{"formula": "AgCoMo6", "sg": "Pm-3, No. 200", "case": "biaxially strained by +0.8% in the (001) plane", "xc": "DFT (PBEsol)", "net spin moment [μ_B/atom]": 0.16}
{"formula": "NbAlSr2O6", "sg": "P4/mmm, No. 123", "case": "[100] axis strained by +1.5%, remaining dimensions unchanged", "xc": "DFT (PBEsol)", "remark": "doubtful", "hole effective mass mh* harmonically averaged over directions [m_0]": 1.375}
{"formula": "MgInGaO4", "sg": "R3m", "case": "on the lattice of CdInGaO4", "xc": "DFT (PBEsol)", "theoretical smallest direct gap [eV]": 1.673}
{"formula": "Mn2SrBaO6", "sg": "P-6m2, No. 187", "case": "AFM stacking of FM (0001) layers", "xc": "DFT (PBE)", "theoretical smallest direct gap [eV]": 1.969}
{"formula": "LuLaO3", "sg": "P21/m, No. 11", "xc": "PBEsol+D3(BJ)", "conduction-band effective mass [m_0]": 1.37}
{"formula": "Al2Ga4SbAs5", "sg": "P3m1, No. 156", "xc": "DFT (PBEsol)", "calculated density [g/cm³]": 4.831, "average distance from each atom to its closest neighbor [Å]": 2.474, "lattice parameter along the a axis [Å]": 4.052, "lattice parameter c [Å]": 20.05, "mean bond length between the Sb site and its 4 nearest neighbours [Å]": 2.584}
{"formula": "HgCdS2", "sg": "Pmn21, No. 31", "xc": "PET-OMat-S (machine-learned potential)", "cell volume per atom [Å^3/atom]": 26.6}
{"formula": "defect chalcopyrite Al2ZnSe4", "case": "-3% strain applied along the [001] axis", "xc": "DFT (PBE)", "mean lateral strain ε_lat [%]": 1.115}
{"formula": "Ge4S2SeTe", "sg": "Pm", "xc": "rSCAN", "hole effective mass mh* harmonically averaged over directions [m_0]": 0.517}
{"formula": "t-HfO2", "case": "[001] axis strained by +3%, remaining dimensions unchanged", "xc": "DFT (PBEsol)", "average distance from each atom to its closest neighbor [Å]": 2.048, "shortest Hf–neighbor distance in the first coordination shell [Å]": 2.048, "maximum distance from Hf to its first-shell neighbors [Å]": 2.048}
{"formula": "GaIn2N3", "sg": "P-3m1, No. 164", "case": "+2.25% biaxial strain in (10-10), no Poisson relaxation", "xc": "PBE0@PBE", "theoretical smallest direct gap [eV]": 1.899}
{"formula": "BaPbSn2O6", "sg": "P4/mmm", "case": "P4/mmm order with 67% unlike pairs", "xc": "DFT (PBE)", "energy difference ΔE with respect to the Fm-3m ordered configuration [meV/atom]": 1.531}